{"formula": "jadeite (NaAlSi2O6)", "sg": "C2/c", "xc": "r2SCAN meta-GGA", "volumetric mass density [g/cm³]": 3.34, "decomposition energy (negative if stable) [meV/atom]": -6, "cohesive energy [eV per atom]": 6.11, "lab value": "density = 3.4 g/cm³ (jadeite)"}
{"formula": "Cd3N2", "sg": "#206", "case": "no spin", "xc": "HSE06 hybrid DFT", "volumetric mass density [g/cm³]": 7.61, "lab value": "Cd3N2 (Ia-3): density = 7.67 g/cm³"}
{"formula": "NbMo2Ge2", "sg": "#127", "xc": "r2SCAN meta-GGA", "volumetric mass density [g/cm³]": 9.08, "decomposition energy (negative if stable) [meV/atom]": 205, "cohesive energy [eV per atom]": 5.17, "density of states at the Fermi energy [per eV per atom]": 0.69}
{"formula": "Cu2Ge", "sg": "Pnma", "xc": "r2SCAN meta-GGA", "volumetric mass density [g/cm³]": 8.36, "decomposition energy (negative if stable) [meV/atom]": 117, "cohesive energy [eV per atom]": 3.77, "density of states at the Fermi energy [per eV per atom]": 0.29}
{"formula": "Cs2LiTaO4", "sg": "#36", "xc": "r2SCAN meta-GGA", "volumetric mass density [g/cm³]": 5.25, "decomposition energy (negative if stable) [meV/atom]": 6, "cohesive energy [eV per atom]": 5.30}
{"formula": "Na2AgAl4Si2", "sg": "#129", "xc": "r2SCAN meta-GGA", "volumetric mass density [g/cm³]": 2.94, "decomposition energy (negative if stable) [meV/atom]": 10, "cohesive energy [eV per atom]": 3.29, "density of states at the Fermi energy [per eV per atom]": 0.14}
{"formula": "Cr2ZrVO6", "sg": "R3", "xc": "r2SCAN meta-GGA", "volumetric mass density [g/cm³]": 5.34, "decomposition energy (negative if stable) [meV/atom]": 65, "cohesive energy [eV per atom]": 6.17}
{"formula": "La5Ir3", "sg": "P4/ncc", "xc": "r2SCAN meta-GGA", "volumetric mass density [g/cm³]": 9.72, "decomposition energy (negative if stable) [meV/atom]": -11, "cohesive energy [eV per atom]": 5.86, "density of states at the Fermi energy [per eV per atom]": 0.82}
{"formula": "InNbO4", "sg": "P2/c", "xc": "r2SCAN meta-GGA", "volumetric mass density [g/cm³]": 6.22, "decomposition energy (negative if stable) [meV/atom]": -54, "cohesive energy [eV per atom]": 5.88}
{"formula": "Cs2MgSnCl6", "sg": "Fm-3m", "xc": "r2SCAN meta-GGA", "volumetric mass density [g/cm³]": 3.43, "decomposition energy (negative if stable) [meV/atom]": 26, "cohesive energy [eV per atom]": 3.36}
{"formula": "SrC3Br", "sg": "P21/m", "xc": "r2SCAN meta-GGA", "volumetric mass density [g/cm³]": 4.29, "decomposition energy (negative if stable) [meV/atom]": 17, "cohesive energy [eV per atom]": 5.96, "density of states at the Fermi energy [per eV per atom]": 0.11}
{"formula": "Li2Mg2S3", "sg": "R-3m", "xc": "r2SCAN+rVV10", "volumetric mass density [g/cm³]": 2.31, "decomposition energy (negative if stable) [meV/atom]": 22, "cohesive energy [eV per atom]": 3.90}
{"formula": "SnSi", "sg": "#186", "xc": "r2SCAN+rVV10", "volumetric mass density [g/cm³]": 4.52, "decomposition energy (negative if stable) [meV/atom]": 160, "cohesive energy [eV per atom]": 3.96}
{"formula": "Bi4Se2S", "sg": "#166", "xc": "optB86b-vdW", "volumetric mass density [g/cm³]": 8.19, "decomposition energy (negative if stable) [meV/atom]": 9, "density of states at the Fermi energy [per eV per atom]": 0.10, "lab value": "density = 8.28 g/cm³ (laitakarite)"}
{"formula": "TlYHgTe3", "sg": "#63", "xc": "r2SCAN meta-GGA", "volumetric mass density [g/cm³]": 7.24, "decomposition energy (negative if stable) [meV/atom]": 31, "cohesive energy [eV per atom]": 3.12}
{"formula": "Ca3InO2", "sg": "P63/mmc", "xc": "r2SCAN meta-GGA", "volumetric mass density [g/cm³]": 3.96, "decomposition energy (negative if stable) [meV/atom]": 133, "cohesive energy [eV per atom]": 4.60, "density of states at the Fermi energy [per eV per atom]": 0.21}
{"formula": "Nb5Si3", "sg": "#140", "xc": "r2SCAN meta-GGA", "volumetric mass density [g/cm³]": 7.07, "decomposition energy (negative if stable) [meV/atom]": -61, "cohesive energy [eV per atom]": 6.51, "density of states at the Fermi energy [per eV per atom]": 0.37, "lab value": "density = 7.2 g/cm³ (α)"}
{"formula": "NdN", "sg": "P63mc", "xc": "r2SCAN meta-GGA", "volumetric mass density [g/cm³]": 6.57, "decomposition energy (negative if stable) [meV/atom]": 64, "lab value": "NdN (cubic, Fm-3m): density = 7.69 g/cm³ (298 K)"}
{"formula": "Gd2MnAl3", "sg": "#194", "xc": "r2SCAN meta-GGA", "volumetric mass density [g/cm³]": 6.09, "decomposition energy (negative if stable) [meV/atom]": -51, "cohesive energy [eV per atom]": 4.18, "density of states at the Fermi energy [per eV per atom]": 0.31}
{"formula": "BeTe", "sg": "#160", "xc": "r2SCAN meta-GGA", "volumetric mass density [g/cm³]": 5.01, "cohesive energy [eV per atom]": 3.50, "lab value": "BeTe (F-43m): cohesive energy = 661 kJ/mol (heats of formation); BeTe (zincblende, F-43m): density = 5.09 g/cm³ (calculated (X-ray) density)"}
{"formula": "Ta4C3S2", "sg": "#160", "xc": "r2SCAN meta-GGA", "volumetric mass density [g/cm³]": 10.92, "decomposition energy (negative if stable) [meV/atom]": 27, "cohesive energy [eV per atom]": 7.61, "density of states at the Fermi energy [per eV per atom]": 0.25}
{"formula": "Cr2SiO5", "sg": "#141", "xc": "r2SCAN meta-GGA", "volumetric mass density [g/cm³]": 4.08, "decomposition energy (negative if stable) [meV/atom]": 7, "cohesive energy [eV per atom]": 5.88}
{"formula": "MoO2Br2", "sg": "#8", "xc": "r2SCAN meta-GGA", "volumetric mass density [g/cm³]": 3.36, "cohesive energy [eV per atom]": 4.16}
{"formula": "Rb3Ag", "sg": "#11", "xc": "r2SCAN meta-GGA", "volumetric mass density [g/cm³]": 2.29, "decomposition energy (negative if stable) [meV/atom]": 43, "cohesive energy [eV per atom]": 1.23, "density of states at the Fermi energy [per eV per atom]": 0.53}